Q: What does r²SCAN+rVV10//rev-vdW-DF2 give for the reaction Ru(C2H5)Cp(CO)2* → Ru(C2H5)(CO)2* + (Cp)* on Ru(10-15) precovered with 11.8 H per nm² (1.69 nm² cell) (remark: the same calculation in rev-vdW-DF2 missed its lab check on clean surfaces' barriers; the barrier may be too high, as the path starts above the reactants' lowest state; DFT didn't follow the whole path; it binds differently on the clean surface; the clean surface's value is doubtful)?
A: The change in transition-state energy from the clean surface, with both energies relative to the gas is 1.84 eV.